{"compound": "intermetallic Ni7Cu2", "space_group": "C2/m", "method": "DFT-HSE06", "remark": "doubtful: the cell isn't fully relaxed", "magnetization M [μB/atom]": 0.66}
{"compound": "intermetallic Mg2Pt9Ir", "space_group": "P4/mmm", "method": "DFT-HSE06", "remark": "doubtful", "magnetization M [μB/atom]": 0.33}
{"compound": "intermetallic CoCu5Ni2", "space_group": "I4/mmm", "method": "DFT-PBEsol", "magnetization M [μB/atom]": 0.19}
{"compound": "intermetallic TiCo", "space_group": "Pm-3m", "system": "ε_biax = -2% in the (110) plane", "method": "BEEF-vdW", "magnetization M [μB/atom]": 0.43}